Calculated properties

compound  space group  system  functional  remark  result
indium zinc oxide (amorphous, 2 In per 1 Zn)  -  Zn atom (bonded to 4 O; to 5 O without the defect; 2.34 Å from the defect) at an O vacancy (charge 0; the missing O was bonded to 3 In and 1 Zn; nearest metals In at 1.7 Å, In at 2.2 Å, Zn at 2.3 Å, In at 2.7 Å and Zn at 3.4 Å)  LAK on r²SCAN geometries  such values missed their lab check; a learned potential made the glass; it may ionize in a larger cell  zinc-67 quadrupolar coupling C_Q 28.4 MHz
C  Fd-3m  Al on C's site next to a vacancy of C, net spin 1 μB at charge -2 and 0 μB at charge -3  HSE  an unsure charge correction; such values missed their lab check  Franck–Condon relaxation energy in charge state -2 after a vertical transition from charge state -3 0.06 eV; Huang–Rhys factor S for relaxation in charge state -2 from the geometry of charge state -3 0.61; effective vibrational energy ħΩ of the charge -2 state along the -2/-3 configuration coordinate 92 meV; Franck–Condon relaxation energy in charge state -3 after a vertical transition from charge state -2 0.06 eV; Huang–Rhys factor S for relaxation in charge state -3 from the geometry of charge state -2 0.61; effective vibrational energy ħΩ of the charge -3 state along the -2/-3 configuration coordinate 93 meV